First-principles data

Mg2Hg4SeS5 (Cm) / DFT-PBEsol (remark: doubtful: it relaxed to a cell whose proportions differ from the given one's by over 8%) / mean electron mass: 0.07 electron masses
K2Bi2O2SSe (P4mm) / BEEF-vdW / mean electron mass: 0.25 electron masses
RbPbH2 (rubidium lead hydride) (C2) / DFT (LDA) / mean electron mass: 0.33 electron masses
Pt2Se2ClF3 (P1) / r²SCAN+rVV10 (remark: doubtful) / mean electron mass: 0.84 electron masses
MgZn3S2Te2 (Amm2) / hybrid DFT (HSE06) / mean electron mass: 0.18 electron masses
Pb2PtS6 (lead platinum sulfide) (C2/m) / r²SCAN+rVV10 / mean electron mass: 0.51 electron masses
YScAu2O6 (yttrium scandium gold oxide) (P2/m) / DFT (r2SCAN) / mean electron mass: 3.09 electron masses
BaP2B2O7 (R-3m) / DFT-PBEsol / mean electron mass: 1.09 electron masses